Calculated properties

- CaCoSb2 (space group No. 129), under an applied pressure of 8 GPa: r²SCAN mean atomic volume 20.8 Å3/atom
- V2Rh2In (space group No. 139): r²SCAN mean atomic volume 14.8 Å3/atom